First-principles data

triclinic Hf15SiO32 [P1, #1] by r2SCAN, with faces that a learned potential relaxed and DFT didn't -> E_f (5 nm NP, from slabs relaxed by MLIP, not DFT) -3.560 eV per atom
In4AsTe3 [I4/mmm], face: (0 0 1) by r2SCAN+rVV10, with faces that a learned potential relaxed and DFT didn't -> E_f (5 nm NP, from slabs relaxed by MLIP, not DFT) -0.236 eV per atom
monoclinic Mn3Ga2O8 (manganese gallium oxide) [C2/m, #12] by r2SCAN, with faces that a learned potential relaxed and DFT didn't -> E_f (5 nm NP, from slabs relaxed by MLIP, not DFT) -1.941 eV per atom
hexagonal aluminum monosulfide [P63/mmc, #194], face: (2 1 3) by r2SCAN+rVV10, with faces that a learned potential relaxed and DFT didn't -> E_f (5 nm NP, from slabs relaxed by MLIP, not DFT) -0.927 eV per atom
rhombohedral magnesium zirconate [R3c, #161], face: (0 1 2) by r2SCAN+rVV10, with faces that a learned potential relaxed and DFT didn't -> E_f (5 nm NP, from slabs relaxed by MLIP, not DFT) -3.263 eV per atom
hexagonal FeNb3S6 (iron niobium sulfide) [P6322, #182] by r2SCAN, with faces that a learned potential relaxed and DFT didn't -> E_f (5 nm NP, from slabs relaxed by MLIP, not DFT) -1.021 eV per atom
ZnMn2Se4 [Fd-3m] by r2SCAN, with faces that a learned potential relaxed and DFT didn't -> E_f (5 nm NP, from slabs relaxed by MLIP, not DFT) -0.675 eV per atom
orthorhombic Hf3Cu2Ge3 (hafnium copper germanide) [Cmcm, #63] by r2SCAN, with faces that a learned potential relaxed and DFT didn't -> E_f (5 nm NP, from slabs relaxed by MLIP, not DFT) -0.316 eV per atom
tetragonal Bi2NiO6 (bismuth nickel oxide) [P42/mnm, #136] by r2SCAN+rVV10, with faces that a learned potential relaxed and DFT didn't -> E_f (5 nm NP, from slabs relaxed by MLIP, not DFT) -0.928 eV per atom
tetragonal Ba2HfO4 (barium hafnium oxide) [I4/mmm, #139] by r2SCAN, with faces that a learned potential relaxed and DFT didn't -> E_f (5 nm NP, from slabs relaxed by MLIP, not DFT) -3.278 eV per atom
CaCrP2O7 [P-1] by r2SCAN+U, with faces that a learned potential relaxed and DFT didn't -> E_f (5 nm NP, from slabs relaxed by MLIP, not DFT) -2.648 eV per atom
orthorhombic Al2HfO5 (aluminum hafnium oxide) [Cmcm, #63] by r2SCAN, with faces that a learned potential relaxed and DFT didn't -> E_f (5 nm NP, from slabs relaxed by MLIP, not DFT) -3.269 eV per atom
tetragonal BaCu2Sb2 (barium copper antimonide) [P4/nmm, #129], face: (0 0 1) by r2SCAN, with faces that a learned potential relaxed and DFT didn't -> E_f (5 nm NP, from slabs relaxed by MLIP, not DFT) -0.397 eV per atom
Rb2O2 [Immm] by r2SCAN, with faces that a learned potential relaxed and DFT didn't -> E_f (5 nm NP, from slabs relaxed by MLIP, not DFT) -1.073 eV per atom
La3YO6 [R-3] by r2SCAN+rVV10, with faces that a learned potential relaxed and DFT didn't -> E_f (5 nm NP, from slabs relaxed by MLIP, not DFT) -3.594 eV per atom
tetragonal Ta3Ga2 intermetallic [P4/mbm, #127] by r2SCAN, with faces that a learned potential relaxed and DFT didn't -> E_f (5 nm NP, from slabs relaxed by MLIP, not DFT) -0.019 eV per atom
hexagonal Hf2CBi [P63/mmc, #194] by r2SCAN, with faces that a learned potential relaxed and DFT didn't -> E_f (5 nm NP, from slabs relaxed by MLIP, not DFT) -0.443 eV per atom
GdNiO3 [Pnma], face: (1 0 1) by r2SCAN, with faces that a learned potential relaxed and DFT didn't -> E_f (5 nm NP, from slabs relaxed by MLIP, not DFT) -2.316 eV per atom
monoclinic YAgW2O8 (yttrium silver tungsten oxide) [C2/m, #12] by r2SCAN+rVV10, with faces that a learned potential relaxed and DFT didn't -> E_f (5 nm NP, from slabs relaxed by MLIP, not DFT) -2.428 eV per atom
tetragonal Zr2NbGe2 (zirconium niobium germanide) [P4/mbm, #127] by r2SCAN+rVV10, with faces that a learned potential relaxed and DFT didn't -> E_f (5 nm NP, from slabs relaxed by MLIP, not DFT) -0.539 eV per atom
trigonal CaZn7O8 (calcium zinc oxide) [P3m1, #156] by r2SCAN+rVV10, with faces that a learned potential relaxed and DFT didn't -> E_f (5 nm NP, from slabs relaxed by MLIP, not DFT) -1.704 eV per atom
Mg2ScO3 [Immm] by r2SCAN, with faces that a learned potential relaxed and DFT didn't -> E_f (5 nm NP, from slabs relaxed by MLIP, not DFT) -2.843 eV per atom
tetragonal SrCu2O2 (strontium copper oxide) [I41/amd, #141] by r2SCAN+U, with faces that a learned potential relaxed and DFT didn't -> E_f (5 nm NP, from slabs relaxed by MLIP, not DFT) -1.492 eV per atom
HfTaAs [Pnma] by r2SCAN, with faces that a learned potential relaxed and DFT didn't -> E_f (5 nm NP, from slabs relaxed by MLIP, not DFT) -0.483 eV per atom